First-principles data

We ran r2SCAN on HfGeTe (P4/nmm) and found that its magnetization M is 0.00 μ_B/atom.
We ran r2SCAN+rVV10 on SbAsSe3 (P3m1) and found that its formation energy per atom is -0.17 eV atom⁻¹.